Calculated properties

According to PET-OMAD-S (machine-learned potential), Ga₄As₃Sb [No. 115] has a volume per atom of 24.1 Å3/atom.
At the r2SCAN+SOC level, Ba₆Zn₂HgIn₃ [No. 71] (applied [010]–[100] shear of +2.25%) shows a N(E) within ~0.4 eV of E_F of 0.744 states/eV per atom.
According to TPSS, InCu₅Sn₂ [No. 25] (remark: doubtful: it includes the strain energy of another functional's geometry) has a formation energy of 0.06 eV/atom.
According to MACE-MPA-0 (machine-learned potential), Co₇AgNi₂ [No. 156] has a volume per atom of 11.7 Å3/atom.
According to MACE-MPA-0 (machine-learned potential), SrTiB4 [P6/mmm] has a frequency of the lowest Γ-point optical mode (negative values denote imaginary frequencies) of 124.6 1/cm.
According to PBEsol, HfVMo₂N₄ [No. 156] (-0.5% equibiaxial strain in (0001)) has an E_strained − E_unstrained of 1.023 meV/atom and a mean in-plane stress (negative in compression) of -3.181 GPa.
At the rev-vdW-DF2 level, 1T-SnSe2 [P-3m1] (-0.75% biaxial strain in the (10-10) plane) shows a calculated band gap of 0.23 eV. Measurements on unstrained SnSe2 (P-3m1) find a band gap of 1.0 eV.
According to r2SCAN, chalcopyrite AgGaTe₂ ([110] axis strained by +1%, remaining dimensions unchanged) has a calculated minimum direct band gap of 0.684 eV. Measurements on unstrained AgGaTe2 (chalcopyrite, I-42d) find a band gap of 1.32 eV (300 K).
At the HSE06 level, KNaSrCaI₆ [No. 146] shows a calculated band gap of 4.96 eV.
According to r2SCAN, ScBi2SeS3Cl [Cm] (+0.75% biaxial strain in the (001) plane) has a volume per atom of 25.2 Å3/atom.
At the HSE06 level, Ni₂Cu₂InSn [No. 187] shows a formation energy of -0.14 eV/atom.
According to SevenNet-0 (machine-learned potential), Mg₄ZnS₄Se [No. 160] has a C44 of 19.39 GPa, a Poisson's ratio (Hill) of 0.316, a longitudinal wave speed c_L in a polycrystal of 5.618 km/s, an isotropic aggregate V_S of 2.916 km/s and an elastic-constant Debye temperature T_D of 340.7 K.
According to MACE-MPA-0 (machine-learned potential), Nb₄Ta₃Mo₂ [No. 164] has a C44 of 57.09 GPa, a Poisson's ratio (Hill) of 0.415, a longitudinal wave speed c_L in a polycrystal of 4.682 km/s, an isotropic aggregate V_S of 1.784 km/s and an elastic-constant Debye temperature T_D of 231.6 K.
According to LDA, Ge₃Se₄ [No. 12] has a N(E) within ~0.2 eV of E_F of 0.369 states/eV per atom.
At the AM05 level, RbIBr₆ [No. 166] (remark: doubtful) shows an electron effective mass of 0.15 m_e.
According to r2SCAN, Sr₂CuF₈ [No. 12] has a highest spin magnetic moment among all atomic sites of 0.589 μ_B.
According to r2SCAN, TaW₂B₄ [No. 71] (applied [100]–[010] shear of +3.38%) has a mean nearest-neighbour (NN) spacing of 2.037 Å, a distance from boron to the closest atom in its first coordination shell of 1.823 Å and a maximum first-shell bond length around boron of 1.825 Å.
According to r2SCAN, Rb₂HgF₆ [No. 225] ([001] axis strained by +1.6%, remaining dimensions unchanged) has a mean nearest-neighbour (NN) spacing of 2.304 Å, a distance from mercury to the closest atom in its first coordination shell of 2.084 Å and a maximum first-shell bond length around mercury of 2.114 Å.
According to HSE06, MgCdPt3Si [R3m] has a volume per atom of 16.3 Å3/atom.
According to r2SCAN, MnFe₃Co [No. 107] (same cell size and shape as MnFe₃Pt) has a calculated band gap of 0.00 eV.
At the rev-vdW-DF2 level, AlBiSe [Cmc21] shows a N(E) within ~0.2 eV of E_F of 0.164 states/eV per atom.
According to vdW-DF-C09, Sb₈SeS₅ [No. 12] (remark: doubtful: it includes the strain energy of another functional's geometry) has a formation energy of -0.26 eV/atom.
At the r2SCAN level, ZnAl₂O₄ spinel ([110] axis strained by +1%, remaining dimensions unchanged) shows an E_strained − E_unstrained of 1.030 meV/atom and a uniaxial stress (tension positive) of 3.827 GPa.
According to r2SCAN+D3(BJ), C₁₂H₄F₄At₂O₂ [No. 2] has a calculated minimum direct band gap of 1.032 eV.
At the PBEsol level, SrHfS₃ [No. 148] shows a median of the optical transition energies of 5.154 eV and a hole conductivity effective mass (directional harmonic mean) of 0.582 m_e.
At the PET-OMat-S (machine-learned potential) level, PbMn₄Se₂Te₃ [No. 119] shows a formation energy of -0.21 eV/atom.
According to r2SCAN, lapieite (CuNiSbS₃) (+0.5% equibiaxial strain in (001)) has an electron effective mass of 0.57 m_e.
At the PBEsol level, GdYSb₂ [No. 166] shows a N(E) within ~0.2 eV of E_F of 0.164 states/eV per atom, an average v_F of 6.003 10⁵ m/s, a spin polarization ratio near the Fermi energy of -0.88 % and a highest spin magnetic moment among all atomic sites of 6.787 μ_B.
At the optB88-vdW level, InF₃ [No. 167] shows a hole conductivity effective mass (directional harmonic mean) of 2.851 m_e.
According to LDA, NbSeSH [No. 160] (-1.5% axial strain in the [11-20] direction) has a calculated band gap of 1.36 eV.
According to PBEsol, SrLi₂Se₂ [No. 15] (remark: without LO-TO splitting) has a highest phonon wavenumber at q = 0 (without LO–TO splitting) of 449 1/cm.
At the vdW-DF3-opt1 level, Ba₂TaO₄ [No. 139] (+1.6% axial strain in the [001] direction) shows a N(E) within ~0.2 eV of E_F of 0.311 states/eV per atom.